DFT results

compound & space group & method & remark & bulk resistivity at room temperature [μΩ-cm] \\
\hline
SrCaMgGa & F-43m & GGA-PBEsol & doubtful & 44.5 \\